DFT results

## Sr3CaCu4O8 (space group Pmmm)
r2SCAN results
hole effective mass along [010]: 0.32 m₀
hole effective mass along [001]: 0.33 m₀

## SrPt(SO4)2 (space group C2/m)
r2SCAN results
electron mass parallel to the b-axis: 0.86 m₀

## C14H12N2O (space group P-1)
r²SCAN+rVV10 results
mh* at 5° from [111]: 5.2 m₀
mh* at 18° from [1−1−1]: 14 m₀
mh* at 9° from [01−1]: 34 m₀

## RbGaH3 (space group Imm2)
r2SCAN results
Vzz at the Rb nucleus: 2.58 ×10²¹ V/m²
Rb quadrupolar asymmetry parameter ηQ: 0.03
absolute value of the nuclear quadrupole coupling constant of rubidium: 8.34 MHz
highest nuclear quadrupole resonance frequency of rubidium: 4.17 MHz
Vzz at the Ga nucleus: -4.48 ×10²¹ V/m²
Ga quadrupolar asymmetry parameter ηQ: 0.05